| Crystal | Case | Functional | Remark | Potential step under an external out-of-plane electric field of -2 V/nm [mV] | Potential step under an external out-of-plane electric field of -1 V/nm [mV] | Potential step under an external out-of-plane electric field of -0.4 V/nm [mV] | Potential step under an external out-of-plane electric field of 0 V/nm [mV] | Potential step under an external out-of-plane electric field of 0.4 V/nm [mV] | Potential step under an external out-of-plane electric field of 1 V/nm [mV] |
|---|---|---|---|---|---|---|---|---|---|
| a CuInP2S6-type monolayer of CuBiP2S6 in its polar form | the polar form is taken with its dipole pointing up, in an applied vertical field D/ε0, positive upward, atoms held fixed, steps are vacuum above minus below, without the applied field's own drop | GGA-PBEsol | not checked against measurements | -780.8 | -253.7 | 62.4 | 273.2 | 484.0 | 800.1 |